| Formula | Symmetry | System | Functional | Result |
|---|---|---|---|---|
| high-temperature barium metasilicate | - | biaxially strained by +1.2% in the (001) plane | r²SCAN | median of the energy distribution of optical transitions 11.88 eV; strain energy per atom 1.640 meV per atom; average in-plane stress (σxx + σyy)/2 (tensile > 0) 1.594 GPa |
| C10H12As2O4 | P-1 | - | rVV10 | cell volume per atom 11 Å3/atom |
| Ta7Ni | I4/mmm | - | PBEsol | cell volume per atom 17 Å3/atom |
| Sn4Hg2S3Te3 | Pm | - | r2SCAN+rVV10 | me* 0.17 m_e |
| LiZrPdIn | P4/nmm | - | MACE-MPA-0 (machine-learned potential) | G_VRH 25.11 GPa; Young's modulus (Voigt–Reuss–Hill average) 67.01 GPa; c11 121.5 GPa; c12 19.12 GPa; c13 55.08 GPa; c33 110.4 GPa |
| Co3NiAl2 | Cm | - | PET-OMat-S (machine-learned potential) | formation energy per atom -0.2 eV atom⁻¹ |
| Mg2Zn3SeSTe3 | C2221 | - | HSE06 | calculated E_gap 2.5 eV |
| PbRu2S6 | P-31m | - | PBEsol+DMFT | calculated E_gap 0.2 eV |
| LuGaO3 | Pm-3m | - | MACE-MPA-0 (machine-learned potential) | polycrystalline P-wave velocity 5.979 km s⁻¹; transverse acoustic velocity vT in polycrystalline form 3.196 km s⁻¹; θD from elastic constants 478.4 K |
| AuCu2GaS4 | I-42m | - | PET-OMat-S (machine-learned potential) | lowest optical-branch frequency at the BZ center (negative for an imaginary mode) 47.35 1/cm |
| KBiSSe | Cm | - | PET-OMAD-S+D3(BJ) (machine-learned potential) | transverse acoustic velocity vT in polycrystalline form 2.084 km s⁻¹; θD from elastic constants 230.3 K |
| CClN | R3m | - | LDA | lowest optical-branch frequency at the BZ center (negative for an imaginary mode) 150.3 1/cm |